First-principles data

According to DFT-HSE06, NiSi2 (Pnnm) has a lowest q = 0 optical phonon frequency ν_opt (minus sign if imaginary) of 55.45 cm⁻¹.
At the DFT (LDA) level, NbTiCAs (P6_3mc) shows a theoretical band gap of 0.00 eV.
According to DFT-r2SCAN, TlRbCs3Br5 (P1) (remark: doubtful) has a direction-averaged hole mass m_h (harmonic mean) of 1.866 m_e.
At the DFT-PBEsol level, K2S2O5 (P2_1/m) (biaxially strained by -0.75% in the (001) plane) shows an E_strain of 0.325 meV atom⁻¹ and an average in-plane stress (σ_xx + σ_yy)/2 (tensile > 0) of -0.393 GPa.
According to GFN1-xTB (tight binding), Ga4P2AsSb (P3m1) (-1% uniaxial strain along [1-100]) has a lowest q = 0 optical phonon frequency ν_opt (minus sign if imaginary) of 30.59 cm⁻¹.
At the WC level, α-VIr (Cmmm) (-0.5% uniaxial strain along [100]) (remark: doubtful: the average over energy may be far from the value at the Fermi level itself, and can even change the other way) shows a near-Fermi-level density of states (DOS, window half-width ≈ 0.2 eV) of 0.638 states/eV per atom.
At the PET-MAD-S 1.6 (machine-learned potential) level, ordered Cd0.25Zn0.75Se0.5S0.25Te0.25 (Cm) shows a lowest q = 0 optical phonon frequency ν_opt (minus sign if imaginary) of 57.43 cm⁻¹.
At the DFT-PBEsol level, Pb2TiSiO6 (P4/mmm) shows a lowest q = 0 optical phonon frequency ν_opt (minus sign if imaginary) of -191.3 cm⁻¹.